First-principles data

Formula  System  Method  Remark  Result
bare Ru(0001)  reaction [C6H5N]H* + RuCp2 → [C6H5N]Ru(C5H5)* + CpH (RuCp2 = bis(cyclopentadienyl)ruthenium) at a full inhibitor layer of aniline (bound by aniline → C6H6N* + ½ H2; 1.9 per nm²), 1.57 nm² cell, gas at 10 Pa  transition-state theory on optB88-vdW//r²SCAN+rVV10  not checked against measurements; with estimated vibrations  log10 of the net turnover frequency in s⁻¹ at 150 °C, neglecting competing reactions -17.1; log10 of the net turnover frequency in s⁻¹ at 250 °C, neglecting competing reactions -13.9; log10 of the net turnover frequency in s⁻¹ at 350 °C, neglecting competing reactions -11.7
amorphous HfO₂ film surface with an areal OH density of 6.7/nm²  reaction O-H* + Hf(MeCp)2Me(OMe) → O-Hf(MeCp)2Me* + MeOH (Hf(MeCp)2Me(OMe) = methoxo(methyl)bis(methylcyclopentadienyl)hafnium) at a full inhibitor layer of acetylacetone (enol) (bound by Hacac + OH* → C5H7O2* + H2O; 3.3 per nm²), 1.19 nm² surface unit cell, gas-phase pressure of 10 Pa  transition-state theory on rev-vdW-DF2//r²SCAN+rVV10  not checked against measurements; a higher saddle may lie on the way; a lower path may exist; a spectator ligand has slipped on or left its metal; a surface atom is drawn up, over an unknown barrier; an unconfirmed saddle; one patch of a glass that a learned potential made; with estimated vibrations  log10 of the net turnover frequency in s⁻¹ at 150 °C, neglecting competing reactions -35.6; log10 of the net turnover frequency in s⁻¹ at 250 °C, neglecting competing reactions -29.6; log10 of the net turnover frequency in s⁻¹ at 350 °C, neglecting competing reactions -25.5
amorphous TiO₂ film surface with an areal OH density of 4.1/nm²  reaction MoO2Br2 → MoO2Br* + Br*, 1.46 nm² surface unit cell, gas-phase pressure of 10 Pa  transition-state theory on rev-vdW-DF2//r²SCAN+rVV10  this method missed its lab check on sticking probabilities; one patch of a glass that a learned potential made; the product can fall back, so it assumes a further step that takes 1 s; the saddle may be that of another motion; with estimated vibrations  log10 of the net turnover frequency in s⁻¹ at 150 °C, neglecting competing reactions -4.5; log10 of the net turnover frequency in s⁻¹ at 250 °C, neglecting competing reactions -6.4; log10 of the net turnover frequency in s⁻¹ at 350 °C, neglecting competing reactions -7.7; log10 of the net turnover frequency in s⁻¹ at 450 °C, neglecting competing reactions -8.6
amorphous SiO₂ film surface with an areal OH density of 4.1/nm²  reaction Ru(dmbd)(CO)3 → Ru(dmbd)(CO)2* + CO (Ru(dmbd)(CO)3 = tricarbonyl(2,3-dimethylbutadiene)ruthenium) at a full inhibitor layer of trimethoxy(propyl)silane (bound by Si(nPr)(OMe)3 + H* → SiC5H13O2* + CH4O; 2.8 per nm²), less one molecule per cell,, 1.45 nm² surface unit cell, gas-phase pressure of 10 Pa  transition-state theory on optB88-vdW//r²SCAN+rVV10  not checked against measurements; a spectator ligand has slipped on or left its metal; from a constrained structure, not a true saddle; one patch of a glass that a learned potential made; the products lie above the transition state; the separated products may be too high; the slab has a lower form; with estimated vibrations  log10 of the net turnover frequency in s⁻¹ at 150 °C, neglecting competing reactions -19.8; log10 of the net turnover frequency in s⁻¹ at 250 °C, neglecting competing reactions -16.1; log10 of the net turnover frequency in s⁻¹ at 350 °C, neglecting competing reactions -13.7
bare Cu(111)  reaction Hf(NMe2)4 → Hf(NMe2)3* + NMe2* (Hf(NMe2)4 = tetrakis(dimethylamido)hafnium) at a full inhibitor layer of hexafluoroacetylacetone (enol) (bound by Hhfac → C5HO2F6* + ½ H2; 2.7 per nm²), 1.48 nm² cell, gas at 10 Pa  transition-state theory on optB88-vdW//r²SCAN+rVV10  not checked against measurements; from a constrained structure, not a true saddle; the inhibitors move aside, over an unknown barrier; the product can fall back, so it assumes a further step that takes 1 s; with estimated vibrations  log10 of the net turnover frequency in s⁻¹ at 150 °C, neglecting competing reactions -29.4; log10 of the net turnover frequency in s⁻¹ at 250 °C, neglecting competing reactions -27.3; log10 of the net turnover frequency in s⁻¹ at 350 °C, neglecting competing reactions -25.9
amorphous Al2O3 with 7.2 OH per nm²  reaction AlMe3 → AlMe2* + Me* (AlMe3 = trimethylaluminium) at a full inhibitor layer of bis(dimethylamino)dimethylsilane (bound by SiMe2(NMe2)2 + H* → SiC4H12N* + C2H7N; 1.8 per nm²), less one molecule per cell,, 1.11 nm² cell, gas at 10 Pa  transition-state theory on HSE06-D3(BJ)//r²SCAN+rVV10  not checked against measurements; one patch of a glass that a learned potential made; the product can fall back, so it assumes a further step that takes 1 s; the slab has a lower form; with estimated vibrations  log10 of the net turnover frequency in s⁻¹ at 150 °C, neglecting competing reactions 0.4; log10 of the net turnover frequency in s⁻¹ at 250 °C, neglecting competing reactions 0.3; log10 of the net turnover frequency in s⁻¹ at 350 °C, neglecting competing reactions -0.4
pristine Mo(110)  reaction Ru(EtCp)2 → C14H17Ru* + H* (by C-H scission; Ru(EtCp)2 = bis(ethylcyclopentadienyl)ruthenium) at a full inhibitor layer of butylphosphonic acid (bound by BuPO3H2 → PC4H10O3* + ½ H2; 5.9 per nm²), 1.54 nm² surface unit cell, gas-phase pressure of 10 Pa  transition-state theory on optB88-vdW//r²SCAN+rVV10  not checked against measurements; a surface atom is drawn up, over an unknown barrier; an inhibitor lifts off the surface, over an unknown barrier; from a constrained structure, not a true saddle; includes a rearrangement of the surface; its electronic state is in doubt; the final products' energy is unknown; the inhibitors move aside, over an unknown barrier; with estimated vibrations  log10 of the net turnover frequency in s⁻¹ at 150 °C, neglecting competing reactions -98.6; log10 of the net turnover frequency in s⁻¹ at 250 °C, neglecting competing reactions -80.1; log10 of the net turnover frequency in s⁻¹ at 350 °C, neglecting competing reactions -67.4
pristine W(110)  reaction HfCp(NMe2)3 → Hf(C5H5)(NMe2)2* + NMe2* (HfCp(NMe2)3 = (cyclopentadienyl)tris(dimethylamido)hafnium) at a full inhibitor layer of pyridine (bound by pyridine → C5H4N* + ½ H2; 4.7 per nm²), less one molecule per cell,, 1.48 nm² surface unit cell, gas-phase pressure of 10 Pa  transition-state theory on r²SCAN+rVV10  not checked against measurements; a structure isn't fully relaxed; from a constrained structure, not a true saddle; the final products' energy is unknown; the inhibitors move aside, over an unknown barrier; with estimated vibrations  log10 of the net turnover frequency in s⁻¹ at 150 °C, neglecting competing reactions -32.6; log10 of the net turnover frequency in s⁻¹ at 250 °C, neglecting competing reactions -27.8; log10 of the net turnover frequency in s⁻¹ at 350 °C, neglecting competing reactions -24.4
O-terminated TiN(111) with 1 ML O on the sites of the next N layer and H on 1/3 of the O atoms  reaction O-H* + Ru(chd)(CO)3 → O-Ru(CO)3(chd·H)* (Ru(chd)(CO)3 = tricarbonyl(1,3-cyclohexadiene)ruthenium), 0.93 nm² surface unit cell, gas-phase pressure of 10 Pa  transition-state theory on r²SCAN+rVV10  this method missed its lab check on sticking probabilities; with estimated vibrations  log10 of the net turnover frequency in s⁻¹ at 150 °C, neglecting competing reactions -16.4; log10 of the net turnover frequency in s⁻¹ at 250 °C, neglecting competing reactions -13.2; log10 of the net turnover frequency in s⁻¹ at 350 °C, neglecting competing reactions -11.0; log10 of the net turnover frequency in s⁻¹ at 450 °C, neglecting competing reactions -9.5
amorphous Si₃N₄, surface groups: 4.3 NH₂/nm² + 4.3 NH/nm²  reaction Mo(CO)6 → Mo(CO)5* + CO at a full inhibitor layer of 1,2,4-triazole (bound by triazole + NH2* → C2H2N3* + NH3; 3.4 per nm²), 1.16 nm² surface unit cell, gas-phase pressure of 10 Pa  transition-state theory on rev-vdW-DF2//r²SCAN+rVV10  not checked against measurements; its edge-sharing tetrahedra may be unusually reactive; one patch of a glass that a learned potential made; the slab has a lower form; with estimated vibrations  log10 of the net turnover frequency in s⁻¹ at 150 °C, neglecting competing reactions -16.8; log10 of the net turnover frequency in s⁻¹ at 250 °C, neglecting competing reactions -13.7; log10 of the net turnover frequency in s⁻¹ at 350 °C, neglecting competing reactions -11.5
hydroxylated m-ZrO₂(1̄11), bridging OH coverage 4.5 nm⁻²  reaction O-H* + Ru(dmpd)2 → O-Ru(dmpd)* + Hdmpd (Ru(dmpd)2 = bis(2,4-dimethylpentadienyl)ruthenium), 1.33 nm² surface unit cell, gas-phase pressure of 10 Pa  transition-state theory on HSE06-D3(BJ)//r²SCAN+rVV10  r2SCAN+rVV10 missed its lab check on sticking probabilities; an upper limit  log10 of the net turnover frequency in s⁻¹ at 150 °C, neglecting competing reactions -6.1; log10 of the net turnover frequency in s⁻¹ at 250 °C, neglecting competing reactions -4.4; log10 of the net turnover frequency in s⁻¹ at 350 °C, neglecting competing reactions -3.9; log10 of the net turnover frequency in s⁻¹ at 450 °C, neglecting competing reactions -3.6
Cu₂O(100) with 5.6 bridging OH/nm² (model of native copper oxide)  reaction O-H* + Si(nPr)(OMe)3 → O-Si(nPr)(OMe)2* + MeOH (Si(nPr)(OMe)3 = trimethoxy(propyl)silane), 1.43 nm² surface unit cell, gas-phase pressure of 10 Pa  transition-state theory on r²SCAN+rVV10  this method missed its lab check on sticking probabilities  log10 of the net turnover frequency in s⁻¹ at 150 °C, neglecting competing reactions -3.7; log10 of the net turnover frequency in s⁻¹ at 250 °C, neglecting competing reactions -3.9; log10 of the net turnover frequency in s⁻¹ at 350 °C, neglecting competing reactions -4.0; log10 of the net turnover frequency in s⁻¹ at 450 °C, neglecting competing reactions -4.1
pristine Pt(111)  reaction aniline → C6H6N* + H* (by C-H scission), 1.07 nm² surface unit cell, gas-phase pressure of 10 Pa  transition-state theory on optB88-vdW//r²SCAN+rVV10  r2SCAN+rVV10 missed its lab check on sticking probabilities; assumes that the H is carried off; its electronic state is in doubt; with estimated vibrations  log10 of the net turnover frequency in s⁻¹ at 150 °C, neglecting competing reactions -4.1; log10 of the net turnover frequency in s⁻¹ at 250 °C, neglecting competing reactions -0.9; log10 of the net turnover frequency in s⁻¹ at 350 °C, neglecting competing reactions 1.1; log10 of the net turnover frequency in s⁻¹ at 450 °C, neglecting competing reactions 1.1
bare Co(0001)  reaction AcOH → C2H3O2* + H* (by C-H scission; AcOH = acetic acid), 0.84 nm² cell, gas at 10 Pa  transition-state theory on optB88-vdW//r²SCAN+rVV10  r2SCAN+rVV10 missed its lab check on sticking probabilities; assumes that the H is carried off; with estimated vibrations  log10 of the net turnover frequency in s⁻¹ at 150 °C, neglecting competing reactions -0.8; log10 of the net turnover frequency in s⁻¹ at 250 °C, neglecting competing reactions -0.6; log10 of the net turnover frequency in s⁻¹ at 350 °C, neglecting competing reactions -0.4; log10 of the net turnover frequency in s⁻¹ at 450 °C, neglecting competing reactions -0.3
amorphous MoO3 with 4.1 OH per nm² (a model of molybdenum's native oxide)  reaction HfCp2Me2 → HfC12H16* (in which its Hf-C bond parts; HfCp2Me2 = bis(cyclopentadienyl)dimethylhafnium), 1.46 nm² cell, gas at 10 Pa  transition-state theory on r²SCAN+rVV10  this method missed its lab check on sticking probabilities; a spin crossing wasn't calculated; an upper limit; no saddle was found; one patch of a glass that a learned potential made  log10 of the net turnover frequency in s⁻¹ at 150 °C, neglecting competing reactions 4.1; log10 of the net turnover frequency in s⁻¹ at 250 °C, neglecting competing reactions 4.1; log10 of the net turnover frequency in s⁻¹ at 350 °C, neglecting competing reactions 4.1; log10 of the net turnover frequency in s⁻¹ at 450 °C, neglecting competing reactions 4.0